Simulation summary

* SrFe2OS2 (Pmmn, orthorhombic): DFT-r2SCAN (remark: without scattering by spins) BTE-calculated LTC along the a axis at 300 K using r2SCAN 5.49 W/mK, lattice thermal cond. κ_latt ∥ b (T = 300 K, r2SCAN, Boltzmann eq.) 3.87 W/mK, lattice thermal conductivity κL in the c direction at 300 K from the phonon BTE with the r2SCAN functional 3.79 W/mK, isotropic average of the lattice thermal conductivity tensor at 300 K without isotopic disorder (phonon Boltzmann equation, r2SCAN meta-GGA) 4.40 W/mK, r2SCAN-BTE phonon thermal conductivity at 300 K, maximised over all directions 5.49 W/mK
* HfTi4Bi4 (I4/m, tetragonal): r2SCAN, from the optical spectrum conduction-electron plasma energy 2.35 eV
* AcHg2O (P2_1/m, monoclinic): DFT-r2SCAN bulk modulus 53 GPa
* Fe10GaB3 (Fm-3m, cubic): DFT-r2SCAN largest atomic magnetic moment 2.57 μB, magnetisation μ0M 1.83 T, absolute value of the spin polarization at EF 26 %, min(E_non-FM) − EFM 163 meV per magnetic atom
* HfMn6Sn6 (P6/mmm, hexagonal), (0001) surface plane: DFT-r2SCAN E_vac − EF 4.60 eV
* breyite (calcium metasilicate) (P-1, triclinic): DFT-r2SCAN interband spacing to the next-higher band at the electron band edge 1.24 eV, minimum splitting between the top two valence bands near the VBM 0.10 eV, mh* along the lightest direction 1.09 m0, absolute VBM offset between spin channels 0.00 eV, VB1–VB2 splitting at the VBM 0.33 eV
* TiV6Mo5 (Cmmm, orthorhombic): DFT-r2SCAN average volume per atom 14.4 Å3/atom
* CaFeF5 (P2_1/c, monoclinic): Boltzmann equation in r2SCAN (remark: without scattering by spins) r2SCAN Boltzmann-transport lattice thermal conductivity anisotropy (highest/lowest direction) at 300 K 1.17, κ_lat along the lowest-conductivity axis (T = 300 K, BTE, r²SCAN) 1.60 W/mK, average lattice thermal conductivity at 300 K (r2SCAN) 1.77 W/mK
* Mg2Ge3O8 (P4_332, cubic), (100) surface plane: DFT-r2SCAN ionization energy 6.78 eV
* NiGaSn (F-43m, cubic), wavelength: 555, thickness: 200: DFT-PBEsol minimum plasma energy over polarizations 7.20 eV, plasma frequency anisotropy ωp,mid/ωp,max along the principal axes 1, reflectance (555 nm) 66 %, plasmonic quality factor −ε1/ε2 at 555 nm 0.26, L* colour parameter 84.5, CIELAB a* -6
* Al2SnO5 (Cmcm): r2SCANh average volume per atom 10.8 Å3/atom
* anticotunnite caesium selenide, (111) surface plane: r2SCAN+rVV10 (remark: perhaps lowered by a distortion) surface energy 0.32 J/m²